Simulation summary

* a-InGaO (In:Ga = 3:1), O atom (bonded to 3 In and 1 Ga; 3.87 Å from the defect) at an O vacancy holding two H (charge 0; as two H on metals; the missing O was bonded to 1 In and 2 Ga; nearest metals Ga at 1.9 Å, Ga at 2.0 Å, In at 2.3 Å, In at 3.2 Å and Ga at 3.2 Å): HSE06 on r2SCAN geometries (remark: such values missed their lab check; a learned potential made the glass) ¹⁷O quadrupole coupling constant (C_Q) -2.24 MHz
* the reaction N2H4* → 2 NH2* on Ru(0001) precovered with 1.9 (EtCp) per nm², 1.59 nm² cell: optB88-vdW//rev-vdW-DF2 (remark: the same calculation in rev-vdW-DF2 missed its lab check on clean surfaces' barriers; the clean surface's cell may differ in width) change in apparent activation energy relative to the clean surface, both measured from the gas phase 0.56 eV
* amorphous SiO₂ with an amorphous HfO₂ overlayer, Hf atom (bonded to 1 H at 1.93 Å and 6 O at 1.96 to 2.42 Å; bonded to the added H; 1.4 Å into the amorphous HfO2 from the interface) at interstitial H (charge -1; 3.0 Å into the amorphous HfO2 from the interface) in a stack: r2SCAN ΔSCF on HSE06 geometries (remark: atoms' shifts narrowly missed their lab check; one small model of the interface; the frozen core made Hf's shifts 21% too large in test molecules) Hf 4f core-level shift relative to the same atom in the defect-free structure -0.63 eV
* germanium (100)-(2×1) surface with one OH group and one hydrogen atom per dimer and the groups lined up on one side of the row, band of the bend of GeH bonded to three Ge (2 modes per cell) at the reacting site after the step O-H* + MoO2Cl2 → O-MoO2Cl* + HCl, cell area 1.3 nm²: PBEsol (remark: not checked against measurements; the product may have lower forms) infrared band strength per cell for out-of-plane polarisation 0.1 km/mol